DFT results

When an O atom (bonded to 3 In and 1 Zn; 2.51 Å from the defect) at interstitial H (charge -1; as H on metal; nearest metals Zn at 1.6 Å, In at 2.1 Å, In at 2.9 Å, In at 3.0 Å and In at 3.1 Å) in amorphous mixed oxide of indium, gallium and zinc in the atomic proportions 4:2:3 is calculated with r2SCAN (remark: such values missed their lab check; a learned potential made the glass; usually not the lowest form at this charge), the ¹⁷O quadrupole coupling C_Q (eQV_zz/h) is -3.62 MHz and the electric field gradient asymmetry parameter is 0.54.

When the reaction O-H* + IMe → O* and (IMe·H)* (IMe = 1,3-dimethylimidazol-2-ylidene) on amorphous Al$_{2}$O$_{3}$ surface bearing 7.2 OH groups per nm² (10 Pa gas pressure, 1.11 nm² cell) is calculated with transition-state theory on HSE06-D3(BJ)//r²SCAN+rVV10 (remark: r2SCAN+rVV10 missed its lab check on sticking probabilities; no saddle was found; one patch of a glass that a learned potential made; the product can fall back, so it assumes a further step that takes 1 s; the slab has a lower form), the log10(net TOF / s⁻¹) at 150 °C, without competing reactions is -1.1, the log10(net TOF / s⁻¹) at 250 °C, without competing reactions is -0.9, the log10(net TOF / s⁻¹) at 350 °C, without competing reactions is -1.0 and the log10(net TOF / s⁻¹) at 450 °C, without competing reactions is -2.4.

When a single Cu adatom on the Ru_0.75Ga_0.25 top layer of Ru(0001) is calculated with RPBE (remark: the same calculation in r2SCAN+rVV10 missed its lab check on metal adatoms; the added element's arrangement is assumed), the adsorption energy referenced to the isolated gas-phase atom (negative if bound) is -2.644 eV.

When TaCl$_{5}$ on monoclinic HfO$_{2}$(001) after fluorination to 7.6 bridging F per square nanometre (associative (non-dissociative) adsorption at 0.95 nm⁻²) is calculated with HSE06-D3//r²SCAN+rVV10 (remark: not checked against measurements; one of several forms of this termination; the surface is metastable, as it has a lower form), the adsorption energy, defined as E(adsorbate/surface) − E(surface) − E(free adsorbate) is -2.07 eV.

We ran CCSD(T)//ωB97X-D3(BJ) on the formation of the MnO$_{2}$Cl⁺/O⁻ ion pair in electron collisions with free MnO$_{3}$Cl molecules (remark: not checked against measurements; some of this molecule's thresholds have a large triples correction) and found that its 0 K thermochemical threshold energy is 13.66 eV.

When Si-terminated IrSi(011) with one Ir atom 0.6 Å below the surface replaced by Ni (c > a > b cell setting) is calculated with RPBE on rescaled rev-vdW-DF2 geometries (remark: the same calculation in rev-vdW-DF2 missed its lab check on pure metals), the substitutional formation energy referenced to ferromagnetic solid Ni and to solid Ir is 0.08 eV and the energy change on moving the impurity to this site from an equivalent site 3.5 Å below the surface is 0.02 eV.

When the reaction Zr* + 4 F* + 2 Hhfac(g) → Zr vacancy + ZrF2(hfac)2(g) + 2 HF(g) at a top Zr atom (originally bonded to 6 F) on amorphous ZrF4 (1.39 nm² cell) is calculated with r²SCAN+rVV10 (remark: this method missed its lab check on which materials etch; one site of one small amorphous model), the overall reaction energy per atom removed is 2.56 eV.

We ran r²SCAN+rVV10 on a surface Ti atom (bonded to 5 O, and to O of the adsorbate; 1.5 Å below the adsorbate-free surface's top heavy atom) beside the adsorbed product of the step O-H* + MoO2Cl2 → O-MoO2Cl* + HCl on hydroxylated anatase TiO$_{2}$(001) surface (4.7 terminal OH/nm²) (0.78 nm⁻² coverage) (remark: the real surface's full reconstruction is left out; the product may have lower forms) and found that its minimum Ti–O bond length is 1.79 Å, its maximum bond distance r$_{max}$(Ti–O) is 2.24 Å and its substrate–adsorbate bond distance d(Ti–O) is 1.93 Å.

When a Zn atom (bonded to 4 O; 2.74 Å from the defect) at interstitial H (charge -1; as a hydroxyl; nearest metals Zn at 2.2 Å, Zn at 2.7 Å, In at 2.7 Å, Zn at 2.7 Å and Zn at 2.8 Å) in amorphous mixed oxide of indium, gallium and zinc in the atomic proportions 1:1:4 is calculated with r2SCAN (remark: such values missed their lab check; a learned potential made the glass; it may ionize in a larger cell; metals trap two of the electrons, and in HSE06 such forms are almost never as stable as charge +1), the C_Q (e²qQ/h) of ⁶⁷Zn is 14.5 MHz and the electric field gradient asymmetry parameter is 0.68.

When Y at a substitutional site (Y$_{\mathrm{Si}}$) in Si-I (charge +1, atom: Si with 4 Si at 2.35 to 2.38 Å, 3.7 Å from the defect) is calculated with HSE06 ΔSCF on r²SCAN geometries (remark: such values missed their lab check; one k-point can split like atoms by about 0.3 eV; the frozen core may make Si's shifts 10 to 20% too large), the Si 2p binding energy shift with respect to the pristine bulk is 0.58 eV.

We ran TASK on r²SCAN geometries on heavily titanium-doped ZnO (P63mc, 6.25% of the zinc replaced, 2.6×10²¹ dopant atoms/cm³) (periodic charge-neutral doping, pristine r2SCAN lattice constants, SOC not included) (remark: not checked against measurements; dopant states pin the Fermi level, so the carrier count is an estimate) and found that its Fermi level relative to the conduction band minimum in the rigid-band model of the undoped host with the same number of electrons is 1.524 eV and its DOS at the Fermi level in the rigid-band approximation (undoped host, same electron density) is 2.8e+21 per eV per cm³.

We ran r²SCAN with HSE06 band edges on a Cl atom occupying an O lattice site (Cl$_{\mathrm{O}}$) in Al$_{2}$MgO$_{4}$ spinel (best-case growth conditions for incorporation, μ_Cl = -2.88 eV and μ_O = -5.51 eV with the elemental standard states as zero) (remark: not converged with the cell's size; not checked against measurements) and found that its ΔE$_{f}$(q = +1) with the Fermi energy at the VBM is -2.21 eV, its ΔE$_{f}$(q = -1) with the Fermi energy at the VBM is 12.44 eV and its midgap formation energy is 1.39 eV.

We ran optB88-vdW//r²SCAN+rVV10 on the reaction O-[C4H12NSi]* + AlMe3 → O-AlMe2* + [C4H12NSi]Me (AlMe3 = trimethylaluminium) at a full inhibitor layer of bis(dimethylamino)dimethylsilane (bound by SiMe2(NMe2)2 + H* → SiC4H12N* + C2H7N; 2.1 per nm²) on amorphous SiO$_{2}$ surface bearing 4.1 OH groups per nm² (slab cell with a surface area of 1.45 nm²) (remark: not checked against measurements; one patch of a glass that a learned potential made; other bonds change too; the slab has a lower form) and found that its overall reaction energy, separated reactants to separated products is -0.95 eV.

When Ni on Ga's site in beta-Ga2O3 (C2/m) (charge -1, spin 1, on the Ga site with 6 O at a mean 2.00 Å, about Cs symmetry, nucleus: O with 3 Ga at 1.84 to 2.03 Å and 1 Ni at 2.13 Å, 2.13 Å from the atom with the most spin, mean of 2 alike) is calculated with HSE06, the isotropic part of the ¹⁷O hyperfine tensor is -19.0 MHz, the electron–nuclear dipolar coupling constant T for ¹⁷O (A∥ = A$_{iso}$ + 2T) is -3.94 MHz, the C$_{Q}$(¹⁷O) is -3.05 MHz, the asymmetry parameter η is 0.78, the Voronoi spin population of the atom is 0.036 electrons and the atomic s spin population ρ$_{s}$ (PAW sphere) is 0.004 electrons.

We ran r²SCAN ΔSCF on r²SCAN+rVV10 geometries on an O atom (bonded to 3 Mo of the surface) of the adsorbed product of the step OMe* → O* + CH3* (earlier: OMe is adsorbed alone) on bare (110)-oriented molybdenum surface (0.89 nm⁻² coverage) (remark: the product may have lower forms) and found that its Fermi-referenced O 1s XPS binding energy calibrated to a single measured peak is 530.27 eV.

We ran r²SCAN+rVV10 on anatase TiO2 with 2 Al for Ti and 1 O vacancy in 12 formula units (one quasi-random cell, stress-free, space group P1) (remark: not checked against measurements) and found that its mean bond distance around Ti is 1.923 Å, its shortest Ti bond length is 1.751 Å, its effective coordination number (ECoN) of Ti is 5.5, its maximum displacement d$_{max}$ of Ti from its ideal site is 0.32 Å, its mean bond distance around Al is 1.868 Å and its shortest Al bond length is 1.770 Å.

When a Zn atom (bonded to 4 O; 3.60 Å from the defect) at an O vacancy (charge 0; the missing O was bonded to 1 Ga and 2 Zn; nearest metals Ga at 1.5 Å, Zn at 1.5 Å, Zn at 2.2 Å, Ga at 3.2 Å and Ga at 3.6 Å) in amorphous InGaZnO$_{4}$ is calculated with HSE06 on r²SCAN geometries (remark: such values missed their lab check; a learned potential made the glass), the C_Q (e²qQ/h) of ⁶⁷Zn is 14.7 MHz.

When Cd-doped polar orthorhombic Hf$_{0.5}$Zr$_{0.5}$O$_{2}$ (Pca2₁) with Cd on 6.25% of cation sites and charge-compensating vacancies on 3.12% of O sites (stress-free, single Hf$_{15}$Zr$_{15}$Cd$_{2}$O$_{62}$ special quasirandom structure, collective polarization reversal through the Pbcm intermediate with oxygen crossing the cation planes) is calculated with HSE06 on r²SCAN+rVV10 geometries (remark: not checked against measurements), the polarization reversal barrier is 167.8 meV per formula unit.

When a N-site vacancy paired with an O atom occupying a N lattice site (V$_{\mathrm{N}}$–O$_{\mathrm{N}}$) in wurtzite AlN (P6$_{3}$mc) (charge +1, spin 1/2, about Cs symmetry, nucleus: N with 4 Al at 1.87 to 1.90 Å, 3.68 Å from the atom with the most spin, mean of 2 alike) is calculated with r²SCAN on HSE06 geometries (remark: in a test radical the isotropic part was over 25% off the all-electron value), the isotropic hyperfine parameter A$_{iso}$ of ¹⁴N is 9.20 MHz and the nitrogen-14 anisotropic hyperfine parameter (A∥ − a)/2 is 1.25 MHz.

When the gas-phase dissociation SiCpCl2 → SiCl2 + Cp is calculated with PBE0-D3(BJ)//ωB97X-D3(BJ) (remark: not checked against measurements), the bond dissociation energy D_0 is 1.41 eV.

When SiI$_{4}$/β-Si$_{3}$N$_{4}$(0001) with 6.0 NH$_{2}$ and 6.0 NH per nm² (associative (non-dissociative) adsorption at 0.67 nm⁻²) is calculated with r²SCAN+rVV10, the slab deformation energy is 0.02 eV, the ΔE$_{def}$ of the adsorbate is 0.01 eV, the adsorbate-surface interaction energy E$_{int}$ at the adsorbed geometry is -0.57 eV, the ΔE$_{c}$,nl on adsorption (nonlocal dispersion term) is -0.38 eV, the ZPE change on adsorption is 0.01 eV and the highest-frequency harmonic mode of the adsorbate is 410 1/cm.

We ran r²SCAN with semicore states on a Ga atom (bonded to 5 O at 1.90 to 1.99 Å) in In-Ga-O in the amorphous phase (In:Ga at. ratio 1:1) (undefected host, quenched structure no. 2) (remark: such values missed their lab check; a learned potential made the glass) and found that its ⁷¹Ga quadrupole coupling C_Q (eQV_zz/h) is 15.1 MHz.

We ran PBEsol on rescaled r²SCAN geometries on an isolated 0.66 nm thick (100) slab of CoSi (P2$_{1}$3) (12-atomic-layer slab, both surfaces Co/Si-terminated and cut 0.87 Å above the next Co/Si layer, ordered O adlayer on the top surface at 5.2 atoms/nm²) and found that its highest atom-resolved magnetic moment is 0.56 μB, its lowest site magnetic moment (largest moment taken as positive) is -0.01 μB and its net total of the atom-resolved magnetic moments (13-atom cell) is 1.56 μB.

We ran r²SCAN+rVV10 on a gain peak (mostly the antisymmetric C-H stretch of CH3 bonded to N; the higher in wavenumber of 2 such) in the infrared difference spectrum (after less before, reacting groups only, field normal to the surface, 20 cm-1 line width) of the step Si-H* + Hf(NMe2)4 → Si-Hf(NMe2)3* + HNMe2 on H-terminated Si$_{0.5}$Ge$_{0.5}$(100)-(2×1) (one H per dimer atom) (A$_{cell}$ = 1.2 nm²) (remark: one random arrangement of the alloy; the product may have lower forms) and found that its band position (harmonic approximation) is 3083 1/cm.

We ran r²SCAN+rVV10 on the antipolar Pbca phase of HfO$_{2}$ with Ca substituted on 3.12% of the cation sites and 1.56% of the O sites vacant for charge compensation (in-plane lattice fixed to the polar phase's (001) plane at +3% biaxial strain, most stable orientation of this phase, one Hf$_{31}$CaO$_{63}$ special quasirandom structure) (remark: not checked against measurements) and found that its energy relative to the polar orthorhombic Pca2_1 film is -37.6 meV per formula unit.

We ran r²SCAN-D4//ωB97X-D3(BJ) on the formation of the BOF⁺/F⁻ ion pair in electron collisions with free BOF$_{2}$ molecules (remark: not checked against measurements) and found that its 0 K thermochemical threshold energy is 12.92 eV.

When a Ge atom occupying a Zr lattice site (Ge$_{\mathrm{Zr}}$) in monoclinic ZrO$_{2}$ (μ$_{tot}$(q = 0) = 0 μB, μ$_{tot}$(q = -1) = 1 μB) is calculated with r2SCAN (remark: one charge is never the lowest (negative U); from an extrapolated curve; such barriers missed their lab check, and real ones can be far lower), the electron capture barrier E$_{b}$ (classical, CCD, initial charge state q = 0) is 0.08 eV and the Marcus activation energy for electron capture by the defect in charge state 0 is 0.07 eV.

When a surface Zn atom (bonded to 4 O; 1.2 Å below the adsorbate-free surface's top heavy atom; one of 3 alike) beside the adsorbed product of the step O-H* + GaMe3 → O-GaMe2* + CH4 on hydroxylated w-ZnO(0001) with a bridging OH coverage of 5.6 nm⁻² (0.92 nm⁻² coverage) is calculated with PBEsol ΔSCF on r²SCAN+rVV10 geometries (remark: its lab check passed, but had no case like this; the slab has an unscreened polarization field; the slab's own field lowers the top's lines by roughly 0.2 eV against the substrate's; the product may have lower forms), the Zn 2p3/2 core-level shift with respect to the substrate line is 0.50 eV.

When an O atom (bonded to 2 Si at 1.63 Å with an angle of 163°; 3.3 Å from the defect's centre; 2.2 Å into the amorphous SiO2 from the interface) at a Si dangling bond (backed by three Si) with added F (charge 0; at the interface) in a stack of SiO2 on Si(001) is calculated with PBEsol ΔSCF on HSE06 geometries (remark: atoms' shifts narrowly missed their lab check; one small model of the interface), the O 1s chemical shift from the average binding energy in the bulk-like region of the amorphous SiO$_{2}$ in the absence of the defect is -0.14 eV, the initial-state term of the O 1s XPS chemical shift, measured from the mean peak position within the amorphous SiO$_{2}$ layer of the model without the defect is 0.21 eV and the final-state shift ΔE$_{FS}$(O 1s) vs. the mean line inside a-SiO$_{2}$ without the defect is -0.35 eV.

When an In atom (neighbours O at 2.11, 2.11, 2.18, 2.21 and 2.31 Å; nearest metal Zn at 3.07 Å; 1.97 Å from the defect) with the most spin in its sphere at an O vacancy (charge +1; the missing O was bonded to 3 In; nearest metals In at 2.0 Å, In at 2.1 Å, In at 2.3 Å, In at 3.3 Å and Ga at 3.6 Å) in amorphous mixed oxide of indium, gallium and zinc in the atomic proportions 3:1:1 is calculated with r2SCAN (remark: a learned potential made the glass; it may ionize in a larger cell; this form is never the stable one in HSE06), the s contribution to the local spin moment in the PAW sphere is 0.040 electrons, the p-electron spin moment of the atom within its PAW sphere is 0.027 electrons and the net spin of d character in the atom's projector augmented-wave sphere is 0.010 electrons.

When Ir(CO) adsorbed on Al/Ir-terminated IrAl(110) is calculated with rev-vdW-DF2, the net QTAIM charge on the adsorbate is -1.01 e, the adsorption-induced work function change at a coverage of one adsorbate per 1.02 nm² is 0.23 eV and the harmonic ν$_{max}$ of the adsorbate is 1964 1/cm.

We ran RPBE//rev-vdW-DF2 on an adlayer of vtms on Al-terminated θ-CuAl2(001) (1.46 nm² cell, vtms: vinyltrimethylsilane, SiC5H12) (remark: not checked against measurements; a forced packing, past saturation) and found that its average adsorption energy per adsorbate at a coverage of 4.8 nm⁻² (negative if bound) is 2.71 eV.